First-principles data

Crystal	Space group	Case	Theory	Remark	Result
Ni at the Σ5 (310)[001] symmetric tilt grain boundary in bcc Mo	-	substituting for Mo, 1.27 solute atoms per nm²	r²SCAN + Landauer transport	this method missed its lab check on pure metals' clean boundaries; may not be converged	specific resistance added to the clean boundary's 0.099 fΩ m²; specific resistance 0.765 fΩ m²; mean electron reflection probability 48.4 %; Landauer conductance per area 0.6330 ×10¹⁵ S/m²
intermediate of the gas-phase reaction Al(CH3CH(CH3)O)(CH3)2 + HOSiH2OSiH2OH → Al(OSiH2OSiH2OH)(CH3CH(CH3)O)(CH3) + CH4	-	singlet, whose only reacting bonds are the old H-O and the new Al-O and the new H-C; path: direct proton transfer from the second OH; second reactant: a molecular model of a pair of neighbouring silanols; surface modeled: silica	r²SCAN-D4//ωB97X-D3(BJ)	not checked against measurements	enthalpy at 298 K relative to the separated reactants -241.8 kJ/mol
Langmuir–Hinshelwood step H2* + F* → HF* + H* on Al-terminated Al3Ta(110)	-	-	optB88-vdW//rev-vdW-DF2	not checked against measurements	reaction energy (each species adsorbed separately) 1.60 eV
ferroelectric Pca2_1 Hf0.5Zr0.5O2(111) film sandwiched between Ru(0001) electrodes under short-circuit conditions	-	6 cation planes thick, ordered alloy, hcp Ru strained to fit the film, abrupt single-domain model, polarization counted from cubic fluorite, polarized from bottom to top, with one added H atom in the top electrode, one per 45 Å², neutral cell	r²SCAN+rVV10	not checked against measurements	distance from the added H to the nearest Ru (after relaxation) 1.84 Å
third transition state in the aqueous cleavage of the Si-O bond of Si(NH2)2(OH)-OSiH3 (a cluster model of silicon oxynitride) by acid hydrolysis with H3O⁺	-	3 further explicit waters, etchant at 1 mol/L, associative path; at this point: 2 H transfers	ωB97M-V/SMD//B3LYP-D4	-	Si-O Wiberg bond order (bond to the leaving group) 0.66; intrinsic atomic orbital charge on the central Si 1.83 e; intrinsic atomic orbital charge on the leaving O -1.02 e
Ru2Si	Pnma	point defect V(Si)	r²SCAN + transition-state theory with r²SCAN vibrations	this method missed its lab check on diffusion in compounds; its lowest form is Ru vacancy plus Ru on Si's site	log10 of the defect's own diffusion coefficient in cm²/s at 300 °C (along c) -24.9
polar o-phase (Pca21) HfO2 (100) film with 6 layers of metal ions and vacuum on both sides	-	polar axis c, 2×1 cell, bare	one-shot HSE06 on r²SCAN+rVV10 orbitals and geometries	not checked against measurements; the k-mesh can miss a band edge	ionisation energy (mean of both faces) 8.44 eV; electron affinity (mean of both faces) 2.90 eV; theoretical band gap (counting any surface states) 5.54 eV
the gas-phase dissociation MoCl(PMe3)2⁺ → MoCl(PMe3) + PMe3⁺	-	-	ωB97M-V//ωB97X-D3(BJ)	not checked against measurements	dissociation energy at 0 K 3.57 eV
SiHMe3 adsorbed on bare monoclinic ZrO2(-111)	-	coverage 0.75 per nm², reacted: split into SiC3H9 (on O) and H (on Zr), 1 Si-H bond opened	r²SCAN+rVV10	not checked against measurements; other products may be lower	reactive adsorption energy from the gas (negative if exothermic) -1.43 eV
otherwise H-covered Si(110)	-	reaction CH3* + H* → CH4(g) (recombinative desorption) at two top atoms that surface each other across a trough (Si-CH3 and Si-H), 1.25 nm² cell	transition-state theory on HSE06-D3(BJ)//r²SCAN+rVV10 with a ωB97M-V cluster correction	r2SCAN+rVV10 missed its lab check on barriers	log10 of the rate constant of crossing the barrier in s⁻¹ (from the start of the path, 400 °C) -10.5; log10 of the rate constant of crossing the barrier in s⁻¹ (from the start of the path, 600 °C) -5.1; log10 of the rate constant of crossing the barrier in s⁻¹ (from the start of the path, 800 °C) -1.6; log10 of the rate constant of crossing the barrier in s⁻¹ (from the start of the path, 1000 °C) 0.7
La- and Ta-codoped o-HfO2 (Pca2₁), La at 6.25% and Ta at 6.25% of the cation sublattice	-	(001) film at -2% biaxial strain, one quasi-random Hf28La2Ta2O64 cell	r²SCAN+rVV10	not checked against measurements	mean static permittivity (at fixed strain) 21.4; static permittivity normal to the film (at fixed strain) 22.6; mean optical permittivity 4.81; static permittivity along the long axis a (at fixed strain) 18.8; static permittivity along b (at fixed strain) 22.7; static permittivity along the polar axis c (at fixed strain) 22.6
the gas-phase dissociation AlMe(NEtMe)⁺ → Al(NEtMe)⁺ + CH3	-	-	ωB97M-V//ωB97X-D3(BJ)	not checked against measurements	dissociation energy at 0 K 3.43 eV
180° domain boundary on (31-40) in wurtzite ZnO	-	an IDB* with a kink every 3½ cells, whose step moves those kinks, at +3% biaxial strain across the polar axis	DFT-r2SCAN	not checked against measurements	wall energy 147.1 mJ/m²; barrier for the whole wall to move one step 39.9 mJ/m²; change in polarization across the wall 144.0 μC/cm²
bare RuAl(110)	-	Cl atom (in Cl4W; bonded to W, and to 2 Ru of the surface) of reacted WCl6 (split into Cl4W (on Al and Ru) and 2 × Cl (on Al and Ru)), coverage 1.00 per nm²	r²SCAN+rVV10	other products may be lower	bond length Cl-W 2.67 Å; shortest bond length Cl-Ru (to the surface) 2.52 Å; longest bond length Cl-Ru (to the surface) 2.68 Å; height above the adsorbate-free surface's top heavy atom 2.3 Å
a regular Si-O bond near the interface of SiO2 on Si(001)	-	0.7 Å into the amorphous SiO2 from interface 1, total charge 0, reaction: among the atoms of Si-O + H2, a step that breaks H-H and forms Si-H and O-H	RPBE	one path at one site in one model; a more direct path may be much lower; not checked against measurements	forward barrier 2.09 eV; reverse barrier 0.69 eV
gas-phase reaction BH2(OiPr) → BH2 + OiPr	-	-	a collision-limit estimate on PBE0-D3(BJ)	not checked against measurements	log10 of an upper bound on the high-pressure rate constant in s⁻¹ (200 °C) -44.5; log10 of an upper bound on the high-pressure rate constant in s⁻¹ (300 °C) -33.4; log10 of an upper bound on the high-pressure rate constant in s⁻¹ (400 °C) -25.6
2H-molybdenum(IV) sulfide	P63/mmc	point defect Na(Mo)	r²SCAN+rVV10 with HSE06 band edges	a charge may not be stable; a lower state may be missing; a further charge may be stable	lowest stable charge -3 e
V2N	P-31m	dissolved Co, rich limits set by the pure elements or spontaneous vacancies, ignoring other compounds	PBEsol on r²SCAN geometries	not checked against measurements	equilibrium activation energy of diffusion as an interstitial, from its most stable site (V-rich) 3.11 eV; equilibrium activation energy of diffusion as an interstitial, from its most stable site (N-rich) 4.80 eV
α-Al2O3	R-3c	F on O's site, charge 0, spin 1/2, about C2 symmetry, nucleus: O with 4 Al at 1.82 to 2.03 Å, 1.99 Å from the atom with the most spin, mean of 2 alike	DD-PBE0 on HSE06 geometries	this charge is never the stable one	isotropic ¹⁷O hyperfine coupling a -157 MHz; axial ¹⁷O hyperfine coupling b (A∥ = a + 2b) -10.3 MHz; quadrupole coupling eQVzz/h of ¹⁷O 2.09 MHz; net spin on the atom (in its Voronoi cell) 0.091 electrons
H:Si(001)-2×1	-	neutral Pb atom on Si's site, 2.36 nm² cell	r²SCAN+rVV10	its k-points omit Γ, so the gap may be too wide	highest occupied level of the slab (with Pb in the top atomic layer, relative to vacuum) -5.02 eV; lowest unoccupied level of the slab (with Pb in the top atomic layer, relative to vacuum) -3.66 eV; highest occupied level of the slab (with Pb in the second atomic layer, relative to vacuum) -5.00 eV; lowest unoccupied level of the slab (with Pb in the second atomic layer, relative to vacuum) -3.64 eV
gas-phase reaction HfCpCl3 + B(OH)(OSiH3)2 → Hf(OB(OSiH3)2)CpCl2 + HCl	-	second reactant: a molecular model of boron's hydroxyl; surface modeled: silica	PW6B95-D3(BJ)//ωB97X-D3(BJ)	not checked against measurements	activation enthalpy at 298 K (from separated reactants, singlet path) 23.0 kJ/mol
titanium monocarbide	Fm-3m	interstitial H (H(i)) diffusion	PBEsol on rescaled r²SCAN geometries	not checked against measurements	migration barrier for diffusion in three dimensions (without zero-point energy) 0.34 eV; migration barrier for diffusion in three dimensions (with zero-point energy from r2SCAN) 0.13 eV
atomic Cl adsorbed on Si-terminated hexagonal MoSi2(10-11)	-	-	optB88-vdW//rev-vdW-DF2	the same calculation in rev-vdW-DF2 missed its lab check on binding energies	harmonic free energy of adsorption at 10 Pa (200 °C) -2.55 eV; harmonic free energy of adsorption at 10 Pa (300 °C) -2.34 eV; harmonic free energy of adsorption at 10 Pa (400 °C) -2.13 eV
clean (0001) facet of Ru	-	methoxo(methyl)bis(methylcyclopentadienyl)hafnium adsorbed on a full inhibitor layer of pyridine (bound by pyridine → pyridine*; 2.5 per nm²), less one molecule per cell,, 1.57 nm² cell, gas at 10 Pa	transition-state theory on rev-vdW-DF2//r²SCAN+rVV10	not checked against measurements; with estimated vibrations	log10 of the equilibrium fractional coverage by the intact molecule, ignoring reactions (250 °C) -4.7